Computed values

[PBEsol] CrMoN2 (space group Pmm2), neutral Cr_Mo, 32-atom supercell: average outward displacement of the defect's nearest neighbors = -0.039 Å, largest host-atom relaxation distance = 0.048 Å
[PBEsol] AlGaNP (space group R3m), neutral Al-on-P antisite, 28-atom cell: average outward displacement of the defect's nearest neighbors = -0.227 Å, largest host-atom relaxation distance = 0.588 Å
[PBE] InGaPAs (space group C222), neutral P_As, (110) biaxial strain ε = -2.4% (indexed on the ordered crystal's axes), 32 atoms per cell: average outward displacement of the defect's nearest neighbors = -0.063 Å, largest host-atom relaxation distance = 0.063 Å
[PBEsol] zinc-blende SiC, neutral Si_C, 54-atom supercell: average outward displacement of the defect's nearest neighbors = 0.243 Å, largest host-atom relaxation distance = 0.243 Å
[rev-vdW-DF2] Mo4S3Se4Te (space group P3m1), neutral Se-on-Mo antisite (site 3 of 4), 36-atom cell: average outward displacement of the defect's nearest neighbors = 0.150 Å, largest host-atom relaxation distance = 0.217 Å
[PBEsol] Ga2Al3AsSb4 (space group Cm), neutral V_Al (site 1 of 3), 30-atom supercell: average outward displacement of the defect's nearest neighbors = -0.388 Å, largest host-atom relaxation distance = 0.415 Å
[r2SCAN] Al3PAsSb (space group P3m1), neutral V_Al (next to 1 As and 3 Sb), 24-atom supercell: average outward displacement of the defect's nearest neighbors = -0.250 Å, largest host-atom relaxation distance = 0.304 Å
[r2SCAN] HfTi2NbN4 (space group P-1), neutral V_N (next to 2 Hf, 1 Nb and 3 Ti), 32-atom supercell: average outward displacement of the defect's nearest neighbors = 0.052 Å, largest host-atom relaxation distance = 0.133 Å
[PBEsol] La2Ti2SiO9 (space group C2/m), neutral Si_Ti (site 1 of 2), 28-atom supercell: average outward displacement of the defect's nearest neighbors = -0.138 Å, largest host-atom relaxation distance = 0.230 Å
[PBEsol] Bi2O2Se (space group I4/mmm), neutral V_Bi, 25-atom supercell: average outward displacement of the defect's nearest neighbors = 0.145 Å, largest host-atom relaxation distance = 0.147 Å
[PBEsol] Ga2AlAs3 (space group Cm), neutral V_As (next to 1 Al and 3 Ga), 30-atom supercell: average outward displacement of the defect's nearest neighbors = -0.281 Å, largest host-atom relaxation distance = 0.393 Å
[PBEsol] HfZr2SiO8 (space group I-4), neutral V_Zr (4-fold site), 24-atom supercell: average outward displacement of the defect's nearest neighbors = 0.045 Å, largest host-atom relaxation distance = 0.288 Å
[PBE] CdSnF6 (space group R-3), neutral Sn_Cd, 32-atom supercell: average outward displacement of the defect's nearest neighbors = 0.097 Å, largest host-atom relaxation distance = 0.157 Å
[PBE] Al4PAs3 (space group Pmm2), neutral V_P, 32-atom supercell: average outward displacement of the defect's nearest neighbors = -0.199 Å, largest host-atom relaxation distance = 0.287 Å
[PBE+D3(BJ)] Ga2TeSe (space group P3m1), neutral Ga_Te (site 2 of 2), 32-atom supercell: average outward displacement of the defect's nearest neighbors = -0.296 Å, largest host-atom relaxation distance = 0.296 Å
[PBEsol] rhombohedral LaGaO3 (space group R-3c), neutral La vacancy, 30-atom cell: average outward displacement of the defect's nearest neighbors = 0.193 Å, largest host-atom relaxation distance = 0.193 Å
[PBEsol] Pb5Se4Te (space group C2/m), neutral Se vacancy (site 1 of 2), 30-atom cell: average outward displacement of the defect's nearest neighbors = -0.094 Å, largest host-atom relaxation distance = 0.142 Å
[PBEsol] NbW2CN2 (space group C2), neutral W-on-Nb antisite, 24-atom cell: average outward displacement of the defect's nearest neighbors = -0.021 Å, largest host-atom relaxation distance = 0.025 Å
[LDA] MgAl2 (space group P-3m1), neutral Al_Mg, 27-atom supercell: average outward displacement of the defect's nearest neighbors = -0.026 Å, largest host-atom relaxation distance = 0.028 Å
[r2SCAN] LaCuGa3 (space group I4mm), neutral Ga vacancy (5-fold site), 25-atom cell: average outward displacement of the defect's nearest neighbors = -0.109 Å, largest host-atom relaxation distance = 0.157 Å
[PBE] In3GaO6 (space group R3), neutral Ga vacancy, 40-atom cell: average outward displacement of the defect's nearest neighbors = 0.218 Å, largest host-atom relaxation distance = 0.257 Å
[PBEsol] ScAlN2 (space group P4/mmm), neutral Sc vacancy, 32-atom cell: average outward displacement of the defect's nearest neighbors = 0.043 Å, largest host-atom relaxation distance = 0.077 Å
[PBE] Li6ZnO4 (space group P42/nmc), neutral V_O, 44-atom supercell: average outward displacement of the defect's nearest neighbors = 0.051 Å, largest host-atom relaxation distance = 0.398 Å
[r2SCAN] ZrTiN2 (space group Cmmm), neutral Ti vacancy (site 2 of 2), 32-atom cell: average outward displacement of the defect's nearest neighbors = 0.104 Å, largest host-atom relaxation distance = 0.147 Å